| Formula | Symmetry | System | Method | Remark | Result |
|---|---|---|---|---|---|
| S substituting for C, plus added H, near the SiO<sub>2</sub>/4H-SiC(11-20) interface | - | 2.2 Å deep in the 4H-SiC, measured from interface 1 | HSE06 hybrid DFT | one site in one model; not checked against measurements | detachment energy of hydrogen as a free atom, with the charge state staying at +1 2.84 eV; detachment energy of hydrogen as a free atom, with the charge state staying at 0 1.14 eV; detachment energy of hydrogen as a free atom, with the charge state staying at -1 2.03 eV; E<sub>b</sub> vs. free H atom (E<sub>F</sub> = E<sub>v</sub> + E<sub>g</sub>/2 in 4H-SiC, > 0 if bound) 2.72 eV; binding energy relative to an isolated H atom with the Fermi level at the conduction band minimum of 4H-SiC (positive = bound) 1.64 eV |
| W–O bond cleavage in WO<sub>2</sub>(OH)-OWO<sub>2</sub>OH (a cluster model of WO<sub>3</sub>) by H<sub>3</sub>PO<sub>4</sub> in aqueous solution | - | 3 extra explicit H2O, [etchant] = 1 M, incoming ligand coordinates to the metal first | ωB97M-V/C-PCM//B3LYP-D4 | this method missed its lab check; the change with temperature is unreliable; the metal has fewer neighbors than in many solids, so may react far more easily than its film; the metal may hold too few waters; ωB97M-V's barriers on metals are below measured ones; forms with a further bridge, which can be much lower, were left out | log10 of the Eyring rate constant per bond (s⁻¹) at 80 °C and 1 M etchant 2.0 |
| single Pt atom adsorbed at the B step edge (triangular microfacet) of Hf(0001) | - | - | r2SCAN+rVV10 | the slab's magnetism may be an artefact | energy change for attachment to the step from the lower terrace, relative to the terrace site -0.512 eV |
| additional F atom in a-Hf<sub>41</sub>Si<sub>11</sub>N<sub>48</sub> | - | one amorphous cell, energetically most favourable site, Hf 2.08 Å, Hf 2.17 Å, N 2.58 Å nearby, zero-point energy excluded | RPBE on rescaled r2SCAN geometries | not checked against measurements; a learned potential made the glass | solution energy E<sub>s</sub> per dissolved atom at the energetically preferred site, from F<sub>2</sub> gas -4.26 eV |
| the reaction AlH3(N(CH3)3)* → AlH2(N(CH3)3)* + H* on Rh(111) precovered with 1.9 acac per nm² | - | 1.57 nm² cell, acac: acetylacetonate | r2SCAN+rVV10//rev-vdW-DF2 | the same calculation in rev-vdW-DF2 missed its lab check on clean surfaces' barriers; it may split as it lands; the slab's lower magnetic state isn't used | barrier height from the adsorbed reactant to the transition state 0.00 eV |
| vacancy-compensated La-doped Pca2₁ ZrO<sub>2</sub>, La on 6.25% of cation sites and vacancies on 1.56% of O sites | - | film orientation (001), biaxial strain +1%, one Zr<sub>30</sub>La<sub>2</sub>O<sub>63</sub> SQS, switching path: uniform, via tetragonal | HSE06 on r2SCAN+rVV10 geometries | the tetragonal structure is distorted | calculated VBM–CBM gap (at the transition state) 4.96 eV |
| 4H-carborundum | - | B<sub>C</sub>-S<sub>C</sub> pair, 4H polytype, charge +1, Cs symmetry, atom: the defect's B, with 4 Si as neighbours | HSE06 at r2SCAN's lattice | - | Einstein wavenumber ν̃_E in the stiffest direction with the remaining atoms held fixed 865 cm^-1 |
| Cl/Si(111) (1 ML, one Cl on each top Si) | - | O atom (in H2O, which has no bond to the surface; bonded to 2 H) of reacted H2O2 (split into H2O (with no bond to the surface) and O (on Si)), at a coverage of 0.87/nm² | PBEsol ΔSCF on r2SCAN+rVV10 geometries | not checked against measurements; other products may be lower | ΔBE(O 1s) vs. O bonded to H and O in H<sub>2</sub>O<sub>2</sub>(g) -3.08 eV |
| adsorbate-free Ru(0001) | - | C atom (bonded to 2 H, N and C) of intact adsorbed (3-aminopropyl)triethoxysilane, at a coverage of 0.63/nm² | RPBE ΔSCF on r2SCAN+rVV10 geometries | its lab check passed, but had no case like this | C 1s BE (vs. E<sub>F</sub>, one-point calibration to experiment) 286.21 eV |
| a bilayer of PtSSe (S-Pt-Se from the bottom) on HfS2 with its upper layer shifted 5/12 of the cell's long diagonal from AbC CaB stacking | - | sites lettered from the bottom, anions in capitals, strained to a common lattice, AbC AbC is at 1/3 | r2SCAN+rVV10 | not checked against measurements | E − E(AbC AbC) 14.04 meV per unit cell; van der Waals gap (distance between facing atomic planes) 3.012 Å; electrostatic potential jump from the vacuum below to the vacuum above 638.6 mV |
| (010) YF<sub>3</sub> | - | reaction Y* + F* + SiBr4(g) → YBr* + SiFBr3(g) at a top Y atom (originally bonded to 8 F), 1.66 nm² slab cell | HSE06-D3(BJ)//r2SCAN+rVV10 | not checked against measurements | energy change on ligand uptake -0.49 eV |
| Bi at the Σ13 (510) symmetric tilt grain boundary about [001] in bcc Mo | - | A = 0.76 nm² per solute | RPBE | only its sign in r2SCAN was checked against measurements | change in ideal work of separation per segregant atom, Rice-Wang thermodynamic model, segregant remaining at its as-fractured site (negative if embrittling) -2.44 eV |
| cubic ScAl | Pm-3m | freestanding 0.47-nm-diameter nanowire oriented along the [100] direction, Al<sub>2</sub>Sc per period, 3 atoms in total | PBEsol on rescaled r2SCAN geometries | this method missed its lab check on elements' work functions; the relaxation wasn't fully converged | WF 3.40 eV |
| reaction Ni(acac)2(g) + 5 Al(CH3)3(g) + 2 H2(g) → NiAl3(s) + 2 AlH2(acac)(g) + 15 CH3(g) | - | acac: acetylacetonate | CCSD(T) with measured sublimation enthalpies and rev-vdW-DF2's formation energy of the solid | - | enthalpy change of the reaction at 298 K 21.02 eV |
| PtF<sub>5</sub>I···HI precursor complex on the gas-phase protolysis pathway to PtF<sub>4</sub>I<sub>2</sub> + HF | - | triplet spin state | ωB97X-D3(BJ) | - | net spin population on the first reactant fragment 1.27 |
| 2H-aluminium nitride | - | O<sub>N</sub>-Zr<sub>Al</sub> pair, charge 0, spin 1, about Cs symmetry, nucleus: Zr with 4 N at 2.10 to 2.69 Å and 1 O at 2.21 Å, part of the defect and with the most spin | r2SCAN on HSE06 geometries | hardly checked against measurements for such a metal; the ground state is unsure; the orbital term is left out, and may be large; the isotropic part lacks core polarization; in a test radical the isotropic part was over 25% off the all-electron value | Zr-91 spin-dipolar hyperfine constant A<sub>dip</sub> (A∥ = A<sub>iso</sub> + 2A_dip) -6.45 MHz |
| transition state of the gas-phase silylation ScCp2Cl + Si2H6 → Sc(SiH3)Cp2 + SiH3Cl | - | singlet pathway | ωB97X-D3(BJ) | - | imaginary-mode wavenumber (magnitude) 242 cm^-1; Sc–H distance for the extra bond between the two reactants 2.20 Å; Mayer bond index of the additional Sc–H bond joining the two reactants 0.19; sum of Hirshfeld atomic charges Σq over the fragment from reactant 1 0.13 e |
| solid Dy(C12H26N5)(C5H5)2 (C12H26N5 has SMILES CC(C)N=C(N=C(N(C)C)N(C)C)[N-]C(C)C) | - | molecular crystal in the P-1 structure, primitive cell of 2 formula units | PBE0-D4//rev-vdW-DF2 | the same calculation in rev-vdW-DF2 missed its lab check on differences between like compounds | sublimation energy at 0 K without ZPE 123.0 kJ mol⁻¹; ΔH<sub>sub</sub>(298 K) estimated as ΔE<sub>static</sub> − 2RT 118.0 kJ mol⁻¹; van der Waals (D4) contribution to the static-lattice sublimation energy 143.6 kJ mol⁻¹ |
| aminated m-HfO<sub>2</sub>(001) carrying 3.8 μ2-NH<sub>2</sub> and 3.8 μ2-OH per nm² | - | band of the O-H stretch of hydrogen-bonded OH bonded to two Hf (the higher in wavenumber of 2 such; one mode per cell) at the reacting site after the step N-H* + HfCl4 → N-HfCl3* + HCl, 1.1 nm² per periodic cell | rev-vdW-DF2 | the product may have lower forms | mean length of the bonds involved in the stretch 1.020 Å |
| clean amorphous Al<sub>2</sub>O<sub>3</sub> surface | - | surface Al atom (bonded to 3 O, and to O of the adsorbate; 0.1 Å below the adsorbate-free surface's top heavy atom) beside reacted acetic acid (split into C2H3O2 (on Al) and H (on O)), at a coverage of 0.90/nm² | r2SCAN ΔSCF on r2SCAN+rVV10 geometries | one small patch, and a learned potential made the glass; other products may be lower | Al 2p3/2 core-level shift with respect to the substrate line -0.20 eV; initial-state contribution to the Al 2p3/2 core-level shift relative to the substrate peak -0.55 eV; final-state term of ΔE<sub>B</sub>(Al 2p3/2) relative to the substrate peak 0.35 eV |
| orthorhombic titanium monosilicide | Pnma | vacancy-assisted Hf migration, on the Ti site, paired with a V_Ti, axes b < c < a | optB86b-vdW on r2SCAN geometries | not checked against measurements | solute–vacancy binding enthalpy at 0 K (positive when the pair is bound) 0.04 eV |
| Si<sub>0.5</sub>Ge<sub>0.5</sub>(100)-(2×1):Cl with one Cl per dimer atom | - | F atom (in FN; bonded to N) of reacted NF3 (split into FN (on Ge and Si), F (on Si) and F (on Ge)), at a coverage of 0.82/nm² | r2SCAN+rVV10 | one random arrangement of the alloy; other products may be lower | d_F-N 1.45 Å; z − z(top heavy atom of the adsorbate-free surface) -0.8 Å |
| surface reaction Ni(tmeda)Cl<sub>2</sub>(a) + AlI<sub>3</sub>(a) → Ni(tmeda)Cl(a) + AlClI<sub>3</sub>(a) on a slab of Al-terminated Ni<sub>2</sub>Al<sub>3</sub>(10-11) | - | tmeda: tetramethylethylenediamine | RPBE//rev-vdW-DF2 | further bonds break past the saddle | transition-state energy relative to the separately adsorbed reactants 0.53 eV |
| amorphous GaZnO_x (Ga/Zn = 1/1) | - | O atom (bonded to 2 Ga and 2 Zn at 1.90 to 2.27 Å), quenched sample no. 7, free of defects | HSE06 on r2SCAN geometries | such values missed their lab check; a learned potential made the glass | ¹⁷O NMR quadrupolar coupling parameter C_Q -3.44 MHz |
| amorphous GaZnO_x (Ga/Zn = 1/2) | - | O atom (bonded to 1 Ga and 3 Zn; 3.20 Å from the defect) at interstitial H (charge -1; as a hydroxyl; nearest metals Zn at 2.4 Å, Zn at 2.4 Å, Zn at 2.7 Å, Zn at 2.9 Å and Ga at 3.3 Å) | LAK on r2SCAN geometries | such values missed their lab check; a learned potential made the glass; metals trap two of the electrons, and in HSE06 such forms are almost never as stable as charge +1; includes a lasting rearrangement of the glass | ¹⁷O NMR quadrupolar coupling parameter C_Q 2.80 MHz |
| H-for-O substitution in the amorphous HfO<sub>2</sub> layer of an Ru(0001)-electrode stack | - | N = 10.5×10¹³ cm⁻², a-HfO<sub>2</sub> site coordinated to 3 Hf, 9.0 Å from the electrode's outermost plane at interface 1 | LAK | one site in one model; includes another atom's leaving its site; another charge is nearly as low | defect charge state q at the Fermi level of the electrode 1 e; defect-induced gain in Bader electrons of the electrode 0.41; Bader partial charge of H -0.63 e |
| amorphous In-Ga-Zn oxide (In:Ga:Zn = 2:3:1) | - | O atom (neighbours Ga at 1.80 Å (which has 4 O), Zn at 1.98 Å (4 O), In at 2.09 Å (5 O); 2.94 Å from the defect) at interstitial H (charge -1; as H on metal; nearest metals In at 2.0 Å, In at 2.0 Å, Ga at 2.6 Å, Zn at 3.2 Å and In at 3.3 Å) | r2SCAN meta-GGA | not checked against measurements; a learned potential made the glass; usually not the lowest form at this charge; without the cell's charged background, about 0.2 eV higher per unit of positive charge; with the core hole its sign may differ | initial-state O 1s core-level shift (CLS) from the mean O binding energy in the defect-free film -0.30 eV; O 1s binding energy shift without final-state effects, relative to the same atom in the absence of the defect -0.24 eV |
| amorphous InGaZnO<sub>4</sub> (a-InGaZnO<sub>4</sub>) | - | O atom (bonded to 1 In, 1 Ga and 1 Zn; 3.56 Å from the defect) at an O vacancy holding one H (charge -1; as H on metal; the missing O was bonded to 2 Ga and 1 Zn; nearest metals Ga at 1.4 Å, Zn at 1.9 Å, Ga at 2.3 Å, Ga at 3.0 Å and Zn at 3.4 Å) | LAK on r2SCAN geometries | such values missed their lab check; a learned potential made the glass; it may ionize in a larger cell; metals trap two of the electrons, and in HSE06 such forms are almost never as stable as charge +1 | ¹⁷O NMR quadrupolar coupling parameter C_Q 4.90 MHz |
| Ru<sub>24</sub>Ta<sub>36</sub>C<sub>40</sub> (amorphous) | - | liquid-quenched | LDA on PBEsol geometries | some light atoms bonded to each other; one sample is partly crystalline; a learned potential made the glass | total DOS per atom at the Fermi energy 0.45 states/(eV atom) |
| cubic Mg<sub>3</sub>CdTe<sub>4</sub> | P-43m | Sb<sub>Cd</sub>, ordered phase of the alloy | HSE06 hybrid DFT | - | ZPL for capture of a valence-band hole (initial charge state 0) 1.69 eV; relaxation energy E<sub>rel</sub> (hole capture, initial charge 0) 0.85 eV; average phonon energy for hole capture in charge state 0 13 meV; lower limit of the Huang-Rhys parameter for hole capture at q = 0 64.5; classical nonradiative hole-trapping barrier (defect charge 0 before capture) 0.21 eV; vertical emission energy for radiative hole capture by the 0 state 0.84 eV |
| reactant complex of the gas-phase abstraction MoHCp(CO)3 + CH3 → MoCp(CO)3 + CH4 | - | calculated as a doublet | ωB97X-D3(BJ) | - | interatomic distance R(Mo-H) for the bond cleaved during the reaction 1.70 Å; Mayer bond order of the Mo–H bond broken in the reaction 0.72; distance between the C and H atoms that become bonded in the reaction 3.64 Å; MBO(C–H) for the bond formed during the reaction 0.00 |
| zinc-blende GaP | F-43m | interstitial P, net spin 1 μB at charge 0 and 0 μB at charge -1 | r2SCAN meta-GGA | this method missed its lab check | (0/-1) CTL above the VBM 1.00 eV; (0/-1) CTL below the CBM 0.85 eV |